Relaxed structures from a DFT study of N on O's site near the interface of SiO2 on the polar faces of GaN

They can include metastable forms and reference structures, such as a clean host or a free molecule. Learned potentials proposed many of the starting structures, and made any amorphous part.

A periodic cell (Ga79H6N76O72Si33, charge +1), relaxed in r2SCAN:
266
Lattice="11.4786 0 0 -0.4415 11.4701 0 0.483 -0.349 25.1699" pbc="T T T"
N 8.386 7.244 0.489
N 5.265 7.966 0.511
N 4.481 11.034 0.583
N 9.295 4.16 0.666
N 6.164 4.922 0.725
N 1.818 0.36 0.811
N 0.933 3.423 0.828
N 3.091 5.722 0.78
N 0.012 6.443 0.751
N 2.129 8.782 0.799
N 10.626 9.551 0.847
N 7.612 10.339 0.835
N 10.257 1.148 0.866
N 7.11 1.912 0.856
N 4.038 2.69 0.999
Ga 7.954 5.44 1.252
Ga 10.164 7.728 1.298
Ga 7.06 8.529 1.282
Ga 3.99 9.296 1.282
Ga 6.636 0.098 1.353
Ga 3.644 0.832 1.367
Ga 8.907 2.396 1.402
Ga 11.03 4.688 1.375
Ga 4.905 6.216 1.388
Ga 0.51 1.642 1.47
Ga 5.816 3.194 1.493
Ga 2.677 3.941 1.47
Ga 1.719 6.992 1.479
Ga 0.896 10.083 1.49
Ga 9.348 10.865 1.489
N 7.991 5.482 3.233
N 7.091 8.513 3.243
N 6.665 0.108 3.319
N 3.602 0.861 3.338
N 11.073 4.694 3.323
N 4.905 6.244 3.314
N 10.177 7.759 3.271
N 4.024 9.282 3.258
N 0.52 1.65 3.393
N 8.884 2.411 3.354
N 5.806 3.184 3.41
N 2.694 3.952 3.386
N 1.803 7 3.384
N 0.928 10.063 3.393
N 9.333 10.824 3.409
Ga 8.419 7.249 3.937
Ga 1.842 0.375 4.02
Ga 10.22 1.149 4.02
Ga 7.122 1.883 3.995
Ga 4.028 2.654 4.006
Ga 0.925 3.443 4.011
Ga 9.297 4.21 3.959
Ga 6.25 4.981 3.98
Ga 3.153 5.73 4.004
Ga 0.013 6.484 3.978
Ga 5.343 8.027 3.964
Ga 2.276 8.797 3.993
Ga 10.642 9.525 4.004
Ga 7.545 10.3 3.959
Ga 4.476 11.058 3.98
N 7.119 1.896 5.931
N 0.94 3.44 5.936
N 9.311 4.224 5.904
N 6.249 4.986 5.921
N 3.18 5.736 5.929
N 0.057 6.498 5.923
N 8.441 7.262 5.896
N 5.368 8.028 5.918
N 2.294 8.811 5.934
N 10.68 9.539 5.936
N 7.572 10.304 5.915
N 4.488 11.07 5.935
N 1.84 0.37 5.954
N 10.231 1.146 5.962
N 4.026 2.672 5.952
Ga 8.882 2.433 6.542
Ga 1.854 7.015 6.534
Ga 6.7 0.112 6.578
Ga 3.603 0.876 6.583
Ga 0.534 1.656 6.592
Ga 5.808 3.197 6.561
Ga 2.697 3.965 6.58
Ga 11.086 4.701 6.556
Ga 8 5.491 6.596
Ga 4.936 6.249 6.604
Ga 10.201 7.773 6.57
Ga 7.132 8.532 6.587
Ga 4.06 9.295 6.606
Ga 0.955 10.065 6.608
Ga 9.348 10.807 6.562
N 6.726 0.122 8.531
N 3.609 0.883 8.527
N 0.565 1.652 8.538
N 8.883 2.439 8.465
N 5.808 3.211 8.504
N 2.679 3.99 8.515
N 11.101 4.693 8.489
N 1.899 7.028 8.452
N 10.221 7.784 8.512
N 7.159 8.542 8.543
N 9.393 10.797 8.505
N 7.998 5.493 8.553
N 4.954 6.255 8.558
N 4.091 9.301 8.569
N 0.976 10.075 8.575
Ga 10.227 1.159 9.033
Ga 0.125 6.504 9.007
Ga 7.131 1.933 9.143
Ga 4.017 2.712 9.081
Ga 9.333 4.205 9.146
Ga 1.869 0.382 9.249
Ga 0.938 3.44 9.211
Ga 3.179 5.753 9.206
Ga 8.472 7.267 9.216
Ga 5.426 8.014 9.229
Ga 2.298 8.779 9.17
Ga 10.709 9.53 9.231
Ga 7.636 10.325 9.182
Ga 4.513 11.114 9.154
Ga 6.237 4.965 9.25
N 10.208 1.176 10.904
N 0.214 6.517 10.862
N 3.97 2.75 10.962
N 7.111 1.948 11.086
N 9.335 4.203 11.083
N 3.21 5.753 11.132
N 2.351 8.792 11.113
N 7.721 10.356 11.122
N 4.519 11.138 11.144
N 0.879 3.421 11.225
N 6.211 4.943 11.249
N 8.488 7.262 11.181
N 5.469 8.047 11.242
N 1.909 0.4 11.288
N 10.775 9.483 11.278
Ga 4.104 9.325 11.521
Ga 11.089 4.841 11.604
Ga 6.788 0.155 11.714
Ga 3.724 1.038 11.739
Ga 0.412 1.565 11.735
Ga 8.905 2.411 11.679
Ga 5.709 3.117 11.738
Ga 10.333 7.587 11.677
Ga 9.519 10.904 11.689
Ga 2.698 3.983 11.815
Ga 8.001 5.447 11.793
Ga 1.871 6.992 11.806
Ga 7.26 8.609 11.903
Ga 4.918 6.253 11.957
Ga 1.086 10.036 11.95
O 10.626 6.085 13.03
O 11.025 0.378 13.179
O 4.919 2.114 13.226
H 2.706 3.884 13.337
H 1.648 6.955 13.315
O 8.972 2.009 13.446
O 6.716 -0.134 13.464
O 8.19 5.362 13.587
O 7.459 8.949 13.689
O 1.541 9.832 13.692
O 4.952 6.336 13.78
Si 9.633 5.608 14.234
Si 9.888 0.965 14.256
Si 7.161 10.377 14.404
O 3.38 8.155 14.734
O 8.602 11.121 14.721
Si 5.044 2.52 14.817
O 6.15 3.724 14.862
O 10.205 4.251 14.864
Si 2.531 9.527 14.913
O 3.645 10.722 14.933
Si 4.056 6.718 15.068
O 2.883 5.585 15.227
O 9.729 6.827 15.295
O 3.622 3.022 15.4
O 10.649 1.72 15.468
O 1.068 3.549 15.569
O 5.554 1.284 15.71
O 6.211 10.296 15.729
Si 10.986 3.261 15.868
Si 2.546 4.138 15.871
Si 4.854 11.168 15.926
O 7.447 5.936 16.061
Si 6.869 4.396 16.151
O 1.772 9.444 16.33
O 4.855 6.833 16.52
Si 8.63 7.008 16.451
O 8.365 8.602 16.641
O 8.015 3.388 16.672
O 10.752 9.842 16.869
O 5.717 4.502 17.299
O 10.478 3.493 17.405
O 2.55 4.352 17.448
O 4.349 10.936 17.438
Si 0.727 9.501 17.534
Si 9.254 9.684 17.475
O 8.411 11.053 17.631
Si 5.361 5.996 17.844
O 9.209 6.554 17.893
Si 8.959 3.31 17.995
O 0.691 8.079 18.334
O 1.2 10.643 18.6
O 6.687 6.486 18.707
O 8.788 1.914 18.761
Si 5.144 -0.115 18.948
Si 8.287 0.4 18.922
Si 2.828 4.928 18.904
O 4.146 5.881 18.904
O 6.694 0.307 19.045
O 9.563 9.227 19.011
O 8.459 4.425 19.07
Si 8.227 6.029 19.071
O 4.261 1.177 19.365
O 1.578 5.804 19.437
Si 1.133 7.331 19.702
O 3.052 3.618 19.789
O 4.401 10.021 19.842
Si 1.508 -0.261 20.119
O 1.795 1.33 20.18
Si 3.233 2.092 20.221
O 8.923 -0.234 20.285
O 2.426 8.114 20.298
Si 9.643 10.123 20.366
O 8.723 6.625 20.49
O 11.051 10.872 20.619
O 11.354 7.256 20.76
Si 3.308 9.369 20.826
O 2.181 10.521 21.102
Si 9.848 7.428 21.33
O 9.458 8.987 21.49
O 3.832 2.293 21.7
O 4.002 8.68 22.165
O 5.345 0.236 22.407
Si 4.698 1.626 22.853
O 9.727 6.887 22.901
N 5.301 8.75 22.874
O 1.097 0.574 23.537
O 8.327 4.29 23.546
O 10.992 4.586 23.504
O 9.884 2.172 23.582
O 5.646 2.739 23.574
O 2.213 4.991 23.569
O 5.014 5.534 23.608
O 7.037 6.516 23.567
O 1.082 7.694 23.645
Ga 5.425 10.511 23.657
O 7.567 -0.306 23.815
O 7.998 8.663 23.773
O 2.458 9.989 23.837
O 9.745 10.582 23.808
Ga 6.56 4.312 23.945
Si 8.505 7.143 23.927
Si 5.541 7.29 23.875
O 3.597 1.125 23.991
Si 9.754 3.707 24.009
Ga 0.616 5.915 23.951
O 3.614 7.259 24.027
Ga 10.864 0.765 24.068
Si 2.419 0.047 24.22
Si 3.493 5.597 24.228
Si 2.39 8.412 24.211
Si 8.279 10.169 24.242
H 7.572 1.539 25.001
H 1.456 3.078 24.974
H 11.082 9.301 24.998
H 4.59 2.389 25.154

A periodic cell (Ga79H6N76O72Si33, charge -1), relaxed in r2SCAN:
266
Lattice="11.4786 0 0 -0.4415 11.4701 0 0.483 -0.349 25.1699" pbc="T T T"
N 8.471 7.163 0.547
N 2.288 8.842 0.483
N 5.412 8.041 0.567
N 9.379 4.158 0.691
N 6.245 4.857 0.748
N 3.223 5.734 0.71
N 0.119 6.486 0.702
N 1.871 0.466 0.837
N 0.996 3.463 0.839
N 10.665 9.553 0.818
N 7.653 10.379 0.825
N 4.482 11.079 0.835
N 10.301 1.163 0.873
N 7.161 1.9 0.86
N 4.071 2.691 0.945
Ga 4.057 9.33 1.236
Ga 6.647 0.091 1.337
Ga 11.115 4.738 1.341
Ga 8.009 5.399 1.274
Ga 5.006 6.221 1.323
Ga 1.877 7.066 1.263
Ga 10.244 7.722 1.261
Ga 7.173 8.555 1.285
Ga 1 10.092 1.302
Ga 3.677 0.857 1.409
Ga 8.946 2.398 1.394
Ga 2.756 3.99 1.417
Ga 0.545 1.691 1.476
Ga 5.843 3.157 1.505
Ga 9.391 10.875 1.451
N 10.239 7.764 3.249
N 11.13 4.716 3.308
N 8.046 5.478 3.26
N 4.98 6.251 3.282
N 1.878 7.033 3.252
N 7.17 8.525 3.257
N 4.074 9.267 3.268
N 0.998 10.064 3.282
N 6.735 0.118 3.352
N 3.631 0.9 3.395
N 0.554 1.671 3.407
N 8.927 2.424 3.36
N 5.842 3.177 3.427
N 2.751 3.974 3.358
N 9.391 10.832 3.391
Ga 9.361 4.22 3.944
Ga 3.208 5.767 3.926
Ga 0.105 6.51 3.899
Ga 8.486 7.253 3.917
Ga 5.403 8.033 3.928
Ga 2.325 8.804 3.931
Ga 10.719 9.537 3.931
Ga 7.606 10.312 3.947
Ga 4.521 11.063 3.921
Ga 1.875 0.37 3.974
Ga 10.259 1.156 3.997
Ga 7.167 1.883 3.993
Ga 4.06 2.676 4.01
Ga 0.984 3.465 3.978
Ga 6.296 4.982 3.957
N 1.868 0.37 5.933
N 7.158 1.909 5.942
N 0.983 3.453 5.92
N 9.358 4.23 5.905
N 6.289 4.991 5.917
N 3.219 5.755 5.885
N 0.112 6.51 5.879
N 8.49 7.266 5.893
N 5.417 8.033 5.907
N 2.327 8.818 5.903
N 10.727 9.548 5.895
N 7.619 10.309 5.92
N 4.527 11.078 5.92
N 10.266 1.152 5.957
N 4.062 2.691 5.966
Ga 6.736 0.116 6.549
Ga 3.636 0.88 6.541
Ga 8.922 2.44 6.526
Ga 5.845 3.208 6.549
Ga 2.735 3.989 6.549
Ga 11.132 4.72 6.519
Ga 1.895 7.026 6.497
Ga 10.254 7.781 6.525
Ga 9.395 10.809 6.534
Ga 0.572 1.664 6.556
Ga 8.039 5.498 6.574
Ga 4.972 6.258 6.567
Ga 7.177 8.537 6.564
Ga 4.098 9.302 6.559
Ga 0.994 10.068 6.571
N 1.921 7.032 8.432
N 6.754 0.127 8.522
N 3.631 0.89 8.507
N 0.591 1.659 8.521
N 8.91 2.443 8.461
N 5.834 3.219 8.504
N 2.706 4.002 8.497
N 11.129 4.704 8.47
N 8.022 5.499 8.549
N 4.979 6.26 8.539
N 10.251 7.788 8.489
N 7.189 8.546 8.537
N 4.116 9.303 8.549
N 9.422 10.8 8.494
N 1.002 10.079 8.556
Ga 10.255 1.162 9.01
Ga 0.15 6.51 8.99
Ga 7.154 1.936 9.125
Ga 4.039 2.717 9.056
Ga 9.361 4.211 9.12
Ga 2.324 8.784 9.137
Ga 4.535 11.12 9.117
Ga 1.894 0.386 9.216
Ga 0.965 3.45 9.178
Ga 6.257 4.973 9.235
Ga 3.205 5.761 9.178
Ga 8.501 7.273 9.195
Ga 5.451 8.017 9.2
Ga 10.735 9.533 9.203
Ga 7.662 10.331 9.163
N 10.223 1.176 10.891
N 3.979 2.753 10.947
N 0.221 6.516 10.859
N 7.119 1.951 11.08
N 9.349 4.202 11.064
N 3.22 5.758 11.107
N 2.363 8.792 11.093
N 7.732 10.361 11.118
N 4.528 11.144 11.115
N 0.893 3.422 11.207
N 8.502 7.266 11.182
N 5.481 8.046 11.23
N 1.919 0.399 11.282
N 6.213 4.95 11.255
N 10.786 9.481 11.257
Ga 4.119 9.332 11.478
Ga 11.1 4.836 11.594
Ga 6.793 0.155 11.701
Ga 3.735 1.04 11.725
Ga 0.425 1.567 11.7
Ga 8.915 2.412 11.662
Ga 5.713 3.116 11.727
Ga 10.345 7.589 11.663
Ga 9.531 10.901 11.678
Ga 2.71 3.991 11.796
Ga 8.013 5.444 11.772
Ga 1.887 6.993 11.785
Ga 7.264 8.617 11.898
Ga 1.093 10.03 11.927
Ga 4.912 6.263 11.956
O 10.641 6.037 13.05
O 10.968 0.334 13.184
O 4.885 2.087 13.22
H 2.71 3.931 13.323
H 1.677 6.944 13.297
O 8.96 2.015 13.434
O 6.662 -0.125 13.453
O 8.193 5.315 13.564
O 7.394 8.963 13.693
O 1.497 9.795 13.676
O 4.825 6.379 13.784
Si 9.617 5.588 14.242
Si 9.841 0.947 14.254
Si 7.08 10.388 14.416
Si 4.981 2.471 14.82
O 8.514 11.142 14.753
O 6.091 3.674 14.88
O 3.22 8.117 14.894
O 10.156 4.264 14.973
Si 2.422 9.526 14.955
O 3.568 10.688 14.973
Si 3.969 6.699 15.117
O 2.837 5.531 15.327
O 9.655 6.847 15.262
O 3.544 2.968 15.373
O 10.615 1.699 15.46
O 5.463 1.246 15.744
O 1.01 3.534 15.698
O 6.117 10.285 15.734
Si 10.922 3.223 15.938
Si 2.515 4.075 15.959
O 7.424 5.854 16.043
Si 4.752 11.133 15.999
Si 6.817 4.331 16.174
O 1.588 9.569 16.328
Si 8.571 6.963 16.445
O 4.835 6.808 16.527
O 7.935 3.299 16.712
O 8.236 8.54 16.668
O 10.566 9.847 16.893
O 5.666 4.47 17.313
O 10.384 3.365 17.476
O 2.626 4.201 17.544
Si 9.08 9.653 17.516
O 4.221 10.893 17.502
Si 0.57 9.638 17.557
O 8.189 10.993 17.687
Si 5.327 5.971 17.854
O 9.184 6.487 17.866
Si 8.856 3.216 18.055
O 0.66 8.268 18.433
O 0.944 10.903 18.514
O 6.668 6.468 18.67
O 8.625 1.835 18.84
O 4.13 5.871 18.925
Si 4.905 -0.12 19.047
Si 8.056 0.33 18.992
Si 2.804 4.931 18.96
O 9.404 9.196 19.041
O 6.466 0.296 19.086
O 8.395 4.386 19.087
Si 8.196 5.999 19.064
O 1.549 5.891 19.292
O 4.043 1.222 19.353
Si 1.09 7.381 19.731
O 2.974 3.713 19.983
O 4.053 10.069 19.974
Si 1.224 -0.07 20.061
O 1.652 1.479 20.274
O 8.168 11.083 20.346
Si 3.147 2.154 20.351
Si 9.463 10.116 20.389
O 8.657 6.637 20.461
O 2.328 8.096 20.478
O 10.724 11.121 20.477
O 11.277 7.172 20.707
O 1.721 10.549 21.046
Si 2.959 9.489 21.062
Si 9.807 7.381 21.335
O 9.502 8.966 21.51
O 3.893 2.246 21.776
O 5.508 0.209 21.919
N 3.515 9.317 22.66
Si 4.888 1.423 22.757
O 9.702 6.739 22.841
O 6.057 8.534 22.826
Ga 5.308 10.177 22.894
O 1.325 7.602 23.423
O 4.954 4.472 23.502
O 6.037 2.212 23.589
O 9.858 2.224 23.571
O 8.393 4.336 23.601
O 11.089 4.608 23.556
O 2.346 4.967 23.567
O 1.15 1.134 23.703
O 7.053 6.391 23.723
O 9.584 10.778 23.703
O 3.794 0.745 23.838
O 4.287 6.886 23.776
Si 2.387 8.747 23.814
O 6.851 10.845 23.79
Ga 0.819 5.907 23.907
Si 5.805 7.448 23.934
O 8.366 8.565 23.913
Si 9.831 3.747 24.032
Ga 6.628 3.979 23.962
Si 8.571 6.986 23.978
O 1.458 10.116 23.969
Ga 10.868 0.848 24.072
Si 3.789 5.359 24.081
Si 2.327 0.192 24.233
Si 8.206 10.136 24.203
H 7.552 1.532 25.006
H 1.492 3.066 24.984
H 11.132 9.296 24.968
H 4.657 2.326 25.099

A periodic cell (Ga79H6N76O72Si33, net moment 1 μB), relaxed in r2SCAN:
266
Lattice="11.4786 0 0 -0.4415 11.4701 0 0.483 -0.349 25.1699" pbc="T T T"
N 8.441 7.184 0.511
N 2.258 8.838 0.487
N 4.554 11.078 0.562
N 9.358 4.167 0.695
N 6.227 4.874 0.742
N 3.205 5.736 0.698
N 0.094 6.463 0.716
N 5.386 8.011 0.654
N 1.862 0.443 0.833
N 0.989 3.459 0.838
N 10.679 9.55 0.828
N 7.697 10.341 0.838
N 10.295 1.177 0.897
N 7.17 1.913 0.88
N 4.082 2.705 0.943
Ga 4.045 9.334 1.221
Ga 6.718 0.095 1.338
Ga 3.696 0.86 1.322
Ga 7.994 5.418 1.268
Ga 1.851 7.045 1.279
Ga 10.23 7.721 1.254
Ga 7.177 8.537 1.313
Ga 0.989 10.086 1.344
Ga 8.95 2.414 1.426
Ga 2.745 3.988 1.415
Ga 11.098 4.723 1.361
Ga 4.978 6.201 1.359
Ga 0.545 1.693 1.49
Ga 5.852 3.172 1.51
Ga 9.424 10.879 1.486
N 10.23 7.763 3.243
N 4.07 9.303 3.217
N 6.724 0.108 3.316
N 3.656 0.876 3.312
N 11.125 4.71 3.316
N 8.039 5.482 3.253
N 4.966 6.247 3.3
N 1.875 7.031 3.253
N 7.167 8.522 3.267
N 0.996 10.061 3.293
N 0.564 1.666 3.411
N 8.929 2.423 3.378
N 5.846 3.179 3.424
N 2.748 3.967 3.351
N 9.394 10.834 3.411
Ga 3.198 5.757 3.942
Ga 0.097 6.509 3.905
Ga 8.485 7.249 3.93
Ga 5.394 8.038 3.918
Ga 2.327 8.803 3.929
Ga 10.715 9.529 3.948
Ga 4.523 11.069 3.947
Ga 1.894 0.369 3.962
Ga 10.268 1.158 4.016
Ga 7.167 1.883 3.993
Ga 4.062 2.665 3.986
Ga 0.982 3.463 3.987
Ga 9.353 4.224 3.958
Ga 6.294 4.984 3.97
Ga 7.608 10.307 3.954
N 1.88 0.368 5.915
N 7.157 1.9 5.932
N 4.061 2.678 5.94
N 0.983 3.449 5.92
N 9.355 4.23 5.908
N 6.288 4.988 5.918
N 3.215 5.748 5.888
N 0.11 6.508 5.876
N 8.488 7.264 5.894
N 5.409 8.036 5.89
N 2.334 8.815 5.89
N 10.729 9.543 5.899
N 7.617 10.31 5.914
N 4.529 11.076 5.914
N 10.271 1.15 5.963
Ga 8.922 2.437 6.529
Ga 5.842 3.201 6.545
Ga 2.736 3.979 6.55
Ga 11.133 4.716 6.525
Ga 1.893 7.023 6.499
Ga 10.253 7.776 6.534
Ga 9.396 10.806 6.539
Ga 6.739 0.114 6.561
Ga 3.638 0.879 6.55
Ga 0.579 1.659 6.56
Ga 8.037 5.495 6.584
Ga 4.969 6.258 6.567
Ga 7.172 8.534 6.563
Ga 4.097 9.298 6.567
Ga 1 10.067 6.57
N 1.922 7.03 8.426
N 6.753 0.122 8.52
N 3.634 0.886 8.504
N 0.596 1.653 8.517
N 8.91 2.438 8.458
N 5.834 3.212 8.494
N 2.709 3.995 8.492
N 11.132 4.699 8.469
N 8.023 5.494 8.549
N 4.979 6.258 8.532
N 10.252 7.783 8.488
N 7.187 8.542 8.53
N 4.117 9.301 8.543
N 1.006 10.076 8.548
N 9.423 10.795 8.49
Ga 10.257 1.158 9.01
Ga 0.152 6.505 8.991
Ga 7.154 1.933 9.126
Ga 4.041 2.713 9.06
Ga 9.362 4.205 9.122
Ga 2.325 8.78 9.139
Ga 4.536 11.116 9.125
Ga 1.897 0.381 9.223
Ga 0.967 3.443 9.181
Ga 6.256 4.968 9.232
Ga 3.205 5.757 9.175
Ga 8.501 7.269 9.195
Ga 5.451 8.013 9.202
Ga 10.738 9.528 9.203
Ga 7.664 10.325 9.164
N 10.226 1.171 10.887
N 3.982 2.747 10.945
N 0.224 6.51 10.855
N 7.121 1.945 11.075
N 9.351 4.195 11.062
N 3.222 5.753 11.101
N 2.367 8.787 11.089
N 7.735 10.354 11.112
N 4.531 11.138 11.114
N 0.896 3.416 11.204
N 6.214 4.943 11.245
N 8.504 7.259 11.174
N 5.482 8.041 11.225
N 1.924 0.394 11.279
N 10.789 9.475 11.25
Ga 4.122 9.326 11.483
Ga 11.102 4.831 11.592
Ga 6.797 0.149 11.699
Ga 3.741 1.036 11.732
Ga 0.427 1.56 11.704
Ga 8.918 2.405 11.66
Ga 5.717 3.109 11.724
Ga 10.347 7.582 11.663
Ga 9.534 10.896 11.674
Ga 2.712 3.986 11.793
Ga 8.014 5.438 11.766
Ga 1.889 6.987 11.784
Ga 4.914 6.255 11.949
Ga 7.269 8.608 11.889
Ga 1.095 10.025 11.921
O 10.637 6.037 13.04
O 10.98 0.333 13.176
O 4.892 2.062 13.21
H 2.72 3.922 13.318
H 1.676 6.935 13.293
O 6.671 -0.146 13.447
O 8.958 1.999 13.429
O 8.19 5.307 13.558
O 7.413 8.944 13.682
O 1.495 9.787 13.668
O 4.836 6.362 13.775
Si 9.847 0.937 14.248
Si 9.616 5.581 14.232
Si 7.097 10.368 14.403
O 8.53 11.124 14.741
Si 4.987 2.452 14.809
O 6.093 3.659 14.864
O 3.226 8.103 14.869
Si 2.428 9.51 14.938
O 10.159 4.254 14.952
O 3.577 10.672 14.954
Si 3.974 6.687 15.103
O 2.844 5.517 15.313
O 9.655 6.839 15.254
O 3.547 2.947 15.353
O 10.615 1.69 15.457
O 5.47 1.227 15.735
O 1.012 3.523 15.669
O 6.132 10.261 15.717
Si 10.925 3.217 15.922
Si 2.518 4.057 15.931
O 7.414 5.854 16.029
Si 4.769 11.11 15.97
Si 6.816 4.327 16.155
O 1.598 9.549 16.314
Si 8.564 6.96 16.428
O 4.833 6.805 16.515
O 8.238 8.539 16.649
O 7.938 3.303 16.696
O 10.567 9.858 16.869
O 5.661 4.462 17.294
O 10.39 3.369 17.46
O 2.627 4.169 17.518
Si 0.565 9.608 17.528
Si 9.08 9.655 17.49
O 4.253 10.852 17.479
O 8.183 10.99 17.672
Si 5.321 5.961 17.837
O 9.173 6.486 17.852
Si 8.861 3.219 18.037
O 0.621 8.217 18.377
O 0.97 10.841 18.519
O 6.656 6.457 18.666
O 8.629 1.836 18.821
Si 2.8 4.907 18.926
O 4.115 5.861 18.902
Si 4.929 -0.143 19.01
Si 8.069 0.331 18.979
Si 8.188 5.991 19.047
O 9.416 9.195 19.015
O 6.477 0.293 19.11
O 8.396 4.381 19.077
O 4.049 1.189 19.308
O 1.528 5.845 19.264
Si 1.067 7.34 19.67
Si 1.241 -0.097 20.048
O 2.982 3.691 19.953
O 4.087 10.064 19.969
O 1.666 1.453 20.248
Si 3.157 2.13 20.293
O 8.201 11.095 20.33
O 8.654 6.636 20.443
O 2.339 8.073 20.361
Si 9.476 10.109 20.363
O 10.752 11.094 20.481
O 11.285 7.162 20.694
Si 2.952 9.451 20.965
O 1.761 10.542 21.047
Si 9.807 7.375 21.311
O 9.508 8.96 21.487
O 3.927 2.214 21.708
O 5.44 0.099 22.243
N 3.361 9.209 22.64
Si 4.834 1.466 22.797
O 9.674 6.739 22.823
O 5.822 8.887 23.28
O 4.937 4.533 23.467
O 11.057 4.555 23.535
O 2.321 5.008 23.546
O 1.155 7.597 23.508
O 9.759 2.206 23.609
O 5.993 2.259 23.615
O 8.359 4.4 23.622
O 1.113 1.173 23.717
O 6.974 6.523 23.653
Ga 5.518 10.609 23.679
O 7.71 -0.301 23.819
O 4.234 6.941 23.772
O 8.335 8.607 23.835
O 9.864 10.653 23.806
O 3.707 0.906 23.908
Ga 0.755 5.861 23.926
Si 8.53 7.021 23.937
Si 2.272 8.68 23.864
O 1.52 10.15 23.881
Si 9.779 3.744 24.041
Ga 6.594 4.018 23.963
Ga 10.844 0.876 24.093
Si 3.762 5.391 24.068
Si 5.734 7.532 24.05
Si 2.283 0.23 24.238
Si 8.406 10.15 24.233
H 7.619 1.54 25.023
H 1.476 3.056 24.984
H 11.118 9.325 24.981
H 4.675 2.385 25.098
